DFT results

Compound	Symmetry	System	Theory	Remark	Result
Ba3PtS2	Immm	at 600 K	r2SCAN+rVV10	-	κL,a 1.6 W/m·K; κ_lat (b axis) 2.0 W/m·K; c-axis phonon thermal conductivity kph 1.6 W/m·K
Sc2SiS	R-3m	at 300 K	r2SCAN	metallic, and in good metals electrons carry most of the heat; the lattice part leaves out scattering by electrons, so may be too high	phonon thermal conductivity 15 W/m·K; kL (no isotope scattering) 16 W/m·K; κph with boundary scattering for 100 nm grains 12 W/m·K; thermal diffusivity due to phonons 8.0 mm²/s; volumetric heat capacity at constant volume 1.93 MJ/(m³ K); anharmonic linewidth/frequency (heat-capacity-weighted, %) 0.67
V2O3(SeO4)2	C2/c	temp. 600 K	r2SCAN	-	κL,a 2.1 W/m·K; κ_lat (b axis) 1.4 W/m·K; c-axis phonon thermal conductivity kph 1.6 W/m·K
magnesium vanadium oxide MgV2O6	C2/c	temp. 300 K	r2SCAN	-	phonon thermal conductivity 3.5 W/m·K; kL (no isotope scattering) 3.6 W/m·K; κph with boundary scattering for 100 nm grains 3.0 W/m·K; thermal diffusivity due to phonons 1.6 mm²/s; volumetric heat capacity at constant volume 2.21 MJ/(m³ K); anharmonic linewidth/frequency (heat-capacity-weighted, %) 2.8
rubidium thulium oxide RbTmO2	R-3m	temp. 300 K	r2SCAN	-	phonon thermal conductivity 9.3 W/m·K; kL (no isotope scattering) 9.3 W/m·K; κph with boundary scattering for 100 nm grains 6.9 W/m·K; thermal diffusivity due to phonons 4.2 mm²/s; volumetric heat capacity at constant volume 2.20 MJ/(m³ K); anharmonic linewidth/frequency (heat-capacity-weighted, %) 1.7
CdGa4As4S	R3m	temp. 300 K	r2SCAN	-	phonon thermal conductivity 16 W/m·K; kL (no isotope scattering) 16 W/m·K; κph with boundary scattering for 100 nm grains 7.6 W/m·K; thermal diffusivity due to phonons 9.7 mm²/s; volumetric heat capacity at constant volume 1.66 MJ/(m³ K); anharmonic linewidth/frequency (heat-capacity-weighted, %) 0.70
ordered Sc0.125Ga0.875N	Cm	temp. 300 K	r2SCAN	-	phonon thermal conductivity 90 W/m·K; kL (no isotope scattering) 98 W/m·K; κph with boundary scattering for 100 nm grains 29 W/m·K; thermal diffusivity due to phonons 36 mm²/s; volumetric heat capacity at constant volume 2.51 MJ/(m³ K); anharmonic linewidth/frequency (heat-capacity-weighted, %) 0.29
Tb2O(SeO3)2	P42/ncm	temp. 300 K	r2SCAN	-	κL,a 2.4 W/m·K; κ_lat (b axis) 2.4 W/m·K; c-axis phonon thermal conductivity kph 3.8 W/m·K